Simulation summary

Task: estimate the HSE06@PBE result for GeSi2O6 [C2, no. 5] (+1.5% uniaxial strain along [010]).
Answer: theoretical band gap 6.5 eV

Task: estimate the GGA-PBEsol result for Mn3SSe2 [C2/m, no. 12] (+3% biaxial strain in the (010) plane).
Answer: longest distance from S to its first shell of neighbours 2.683 Å and strain normal to the (010) plane -2.113 %

Task: estimate the vdW-DF-cx result for B-Ta2O5.
Answer: electron effective mass 1.61 m_e

Task: estimate the WC result for wurtzite GaSb.
Answer: volume 29 Å³/atom

Q: What does GGA-PBE give for GaY2H9 [P-3m1]?
A: The volume is 16 Å³/atom.

Task: estimate the GGA-PBEsol result for NaSi2N3 [Cmc21, no. 36] (-2.4% uniaxial strain along [010]).
Answer: static dielectric constant 8

Q: What does PET-OMAD-S (machine-learned potential) give for ordered Sr0.5Ca0.5F2 [R-3m, no. 166] (+3% biaxial strain in the (0001) plane, other dimensions held)?
A: The energy relative to the unstrained cell is 13.18 meV/atom and the mean in-plane stress, positive in tension is 4.493 GPa.

Task: estimate the DFT-LDA result for InCuSe2 [I41/amd, no. 141].
Answer: density of states within about 0.2 eV of the Fermi level 0.476 states/eV per atom

Q: What does PET-MAD-S 1.6 (machine-learned potential) give for Ta2NbVO10 [Amm2]?
A: The lowest optical phonon at the zone centre (negative if imaginary) is -166.7 cm⁻¹.

Task: estimate the DFT-LDA result for Zr2Au [I4/mmm, no. 139].
Answer: density of states within about 0.2 eV of the Fermi level 0.551 states/eV per atom and mean Fermi velocity 4.198 10⁵ m/s

Task: estimate the GGA-PBE result for Al2YLaO6 [P4/mmm, no. 123] (remark: doubtful).
Answer: hole mass (harmonic mean over directions) 0.831 m_e

Task: estimate the GGA-PBE result for PbGaAg4Mn2 [R-3m, no. 166].
Answer: formation energy 0.2 eV/atom

Q: What does GGA-PBE give for SnMg2GeO6 [R3, no. 146] (-1% uniaxial strain along [11-20])?
A: The electron effective mass is 0.31 m_e.

Q: What does GGA-PBE give for ordered PdGe0.5Si0.5 [P21/m, no. 11] (remark: doubtful: it includes the strain energy of another functional's geometry)?
A: The formation energy is -0.5 eV/atom.

Task: estimate the GGA-PBE result for RuIr2Co [C2/m] (+0.8% biaxial strain in the (001) plane).
Answer: lattice constant a 8.913 Å, lattice constant b 2.710 Å, lattice constant c 4.598 Å, density 16.57 g/cm³, mean distance to the nearest neighbour 2.655 Å and shortest distance from Ir to its first shell of neighbours 2.645 Å

Task: estimate the rev-vdW-DF2 result for GeGa4Te7 [P-3m1, no. 164] (remark: doubtful).
Answer: density of states within about 0.4 eV of the Fermi level 0.475 states/eV per atom